Simulation summary

Within r2SCAN, the (110) surface of orthorhombic InZnZr2 (Pmmm) (7.4 Å thick) is found to have a density of states within about 0.2 eV of the Fermi level of 1.192 states/eV per atom.

The (100) surface of V2AuS4 (Imm2) (6.3 Å film) was studied in PBEsol, where its density of states within about 0.2 eV of the Fermi level equals 0.403 states/eV per atom.

Within LDA+U, the (100) surface of tetragonal BaFMnP (P4/nmm) (7.9 Å thick) is found to have a density of states within about 0.2 eV of the Fermi level of 0.481 states/eV per atom, a spin polarisation near the Fermi level of -28.26 % and a largest spin moment on one atom of 4.200 μB.

Within WC, the (10-10) surface of trigonal NbTa2 (P-3m1) (12.0 Å thick) is found to have a density of states within about 0.2 eV of the Fermi level of 1.487 states/eV per atom.

Within LDA (VWN), tetragonal MnRuTa2 (P4/mmm) is found to have a density of states within about 0.2 eV of the Fermi level of 0.928 states/eV per atom, a mean Fermi velocity of 2.946 10⁵ m/s and a largest spin moment on one atom of 0.000 μB.

Within optB86b-vdW, tetragonal Hf3NiRu2 (P4/mmm) is found to have a density of states within about 0.2 eV of the Fermi level of 0.698 states/eV per atom.

The (101) surface of tetragonal Sn2Ta (I4/mcm) (6.5 Å thick) was studied in optB88-vdW (remark: doubtful: the cells may differ in a second way, such as a distortion that only some of them made, so their differences needn't come from the stated change), where its density of states within about 0.2 eV of the Fermi level equals 0.689 states/eV per atom.

The (010) surface of YScFe2CGe2 (Cm) (5.8 Å film) was studied in PBEsol, where its density of states within about 0.2 eV of the Fermi level equals 0.851 states/eV per atom, its spin polarisation near the Fermi level equals -8.20 % and its largest spin moment on one atom equals 0.716 μB.

The (110) surface of tetragonal MoTaW2 (P4mm) (9.0 Å thick) was studied in HSE12s, where its density of states within about 0.2 eV of the Fermi level equals 0.553 states/eV per atom.

Within r2SCAN, the (100) surface of orthorhombic Al2AuTi3 (Cmmm) (7.8 Å thick) is found to have a density of states within about 0.2 eV of the Fermi level of 1.027 states/eV per atom.

The (11-20) surface of rhombohedral hafnium indium carbide (R3m) (9.8 Å thick) was studied in HSE06, where its density of states within about 0.2 eV of the Fermi level equals 0.536 states/eV per atom.

Within WC, the (100) surface of monoclinic Hf2Mo3Si4 (P21/c) (12.5 Å thick) is found to have a density of states within about 0.2 eV of the Fermi level of 0.612 states/eV per atom.

Within PBEsol, the (110) surface of tetragonal Al5Co2Ni2Pt (P4/mmm) (8.0 Å thick) is found to have a density of states within about 0.2 eV of the Fermi level of 0.562 states/eV per atom.

Within vdW-DF3-opt1, the (100) surface of monoclinic Mo3Ta4 (C2/m) (10.1 Å thick) is found to have a density of states within about 0.2 eV of the Fermi level of 0.872 states/eV per atom.

Within r2SCAN, a (0001)-oriented slab of MoV4 (slab thickness ca. 9 Å, Miller indices {111} in the underlying cubic lattice, Ta substitution at the outermost V positions) is found to have a density of states within about 0.2 eV of the Fermi level of 1.435 states/eV per atom.

The (10-10) surface of hexagonal In3La3RhSn2 (P-62m) (19.9 Å thick) was studied in PBEsol, where its density of states within about 0.2 eV of the Fermi level equals 0.531 states/eV per atom.

Within r2SCAN, a (001) film of Ag4Cu (about 11 Å thick ({103} on the underlying tetragonal axes), with Au for the outermost Ag) is found to have a density of states within about 0.2 eV of the Fermi level of 0.272 states/eV per atom.

Within LDA, the (010) surface of monoclinic AgAl6Cu2Ni (Cm) (6.2 Å thick) (remark: doubtful) is found to have a density of states within about 0.2 eV of the Fermi level of 0.320 states/eV per atom.

The (110) surface of tetragonal Ta3VW2 (P4/mmm) (9.0 Å thick) was studied in SOGGA, where its density of states within about 0.2 eV of the Fermi level equals 1.085 states/eV per atom.

Within TASK, a (001)-oriented slab of Al3Mn4 (approx. thickness: 10 Å, orientation: {100} (parent cubic basis)) is found to have a density of states within about 0.2 eV of the Fermi level of 0.868 states/eV per atom.

Within PBEsol, a (110)-oriented slab of Al4CoCuRu2 (approximately 8 Å thick, with Ir on the outermost Al sites) is found to have a density of states within about 0.2 eV of the Fermi level of 0.874 states/eV per atom, a spin polarisation near the Fermi level of -15.46 % and a largest spin moment on one atom of 1.232 μB.

Co4NiIn5 (P4/mmm) was studied in HSE12, where its density of states within about 0.2 eV of the Fermi level equals 0.318 states/eV per atom, its spin polarisation near the Fermi level equals -50.28 % and its largest spin moment on one atom equals 1.747 μB.

The (110) surface of tetragonal AlZr4 (I4/m) (9.9 Å thick) was studied in vdW-DF3-opt1, where its density of states within about 0.2 eV of the Fermi level equals 1.381 states/eV per atom.

Within r2SCAN+rVV10, the (110) surface of cubic Mg2PdSc (F-43m) (7.1 Å thick) is found to have a density of states within about 0.2 eV of the Fermi level of 0.788 states/eV per atom.

Within PBEsol, the (010) surface of orthorhombic AsLa2Pt (Cmcm) (11.8 Å thick) is found to have a density of states within about 0.2 eV of the Fermi level of 0.564 states/eV per atom.

Hf5RuRh4 (P4/mmm) was studied in PBEsol, where its density of states within about 0.2 eV of the Fermi level equals 0.740 states/eV per atom, its elastic constant C11 equals 208.4 GPa, its elastic constant C12 equals 215.3 GPa, its elastic constant C13 equals 170.9 GPa, its elastic constant C33 equals 250.3 GPa and its elastic constant C44 equals 62.19 GPa.

Within v2-sregTM, the (110) surface of cubic AlLaMgY (F-43m) (5.3 Å thick) is found to have a density of states within about 0.2 eV of the Fermi level of 1.363 states/eV per atom.

Within HISS, a (0001)-oriented slab of Ni6Sc2Si (thickness ≈ 11 Å, indices referred to the ordered cell, Fe substituted for the outermost Ni) is found to have a density of states within about 0.2 eV of the Fermi level of 0.303 states/eV per atom, a spin polarisation near the Fermi level of -7.05 % and a largest spin moment on one atom of 2.943 μB.

Ba3SnN (P63/mmc) was studied in rev-vdW-DF2, where its density of states within about 0.2 eV of the Fermi level equals 0.878 states/eV per atom.

A (101) film of Ti2WSi2 (about 11 Å thick (on the ordered crystal's own axes), with Nb for the outermost Ti) was studied in PBEsol, where its density of states within about 0.2 eV of the Fermi level equals 0.518 states/eV per atom.

The (010) surface of V4NiGa (Cmmm) (18.6 Å film) was studied in HSE12, where its density of states within about 0.2 eV of the Fermi level equals 0.526 states/eV per atom.

The (100) surface of tetragonal Ag3SiTe4 (I-42m) (6.2 Å thick) was studied in r2SCAN, where its density of states within about 0.2 eV of the Fermi level equals 0.630 states/eV per atom.